compound  system  theory  remark  distance from Na to C (the 4 nearest C) [Å]  stretching force constant between Na and C (the 4 nearest C) [eV/Å²]
diamond (C)  Na_C, charge state +1, 2 unpaired electrons  r2SCAN  rough, as its spin state depends on the k-points  1.92  16.4